Crystal & Space group & Theory & Cell volume per atom [Å³ per atom] \\
\hline
Cs6O2Te & P31m, #157 & r²SCAN+rVV10 & 41.1 \\
In8Ag3Ca3 & Immm, #71 & r2SCAN meta-GGA & 24.3 \\
AgPuTe2 & P-421m & r²SCAN+rVV10 & 30.6 \\
CuTi6N4 & Cmcm & r2SCAN meta-GGA & 11.1 \\
Pt5FeP & P4/mmm, #123 & r2SCAN meta-GGA & 14.9 \\
Ba2NiAgZn6 & Fm-3m & r2SCAN meta-GGA & 22.8 \\
AgAu3Al2 & C2/m & r2SCAN meta-GGA & 17.1 \\
Ga2Y6O & P21/c, #14 & r2SCAN meta-GGA & 24.9 \\
HfScSi2 & Amm2, #38 & r2SCAN meta-GGA & 17.4 \\
tavorite VPO4F & - & r²SCAN+U & 11.6 \\
Cu2AuAlSe4 & I-42m & r2SCAN meta-GGA & 22.2 \\
Ni3Co2As2 & Ibam, #72 & r2SCAN meta-GGA & 11.6 \\
AuCa2Ge & P4/mmm, #123 & r2SCAN meta-GGA & 23.6 \\
Lu6SeO12 & R-3, #148 & r2SCAN meta-GGA & 12.4 \\
Ga2Sc5Te2 & Cmce, #64 & r2SCAN meta-GGA & 22.2 \\
InAu2CaBa & I-4m2, #119 & r2SCAN meta-GGA & 28.1 \\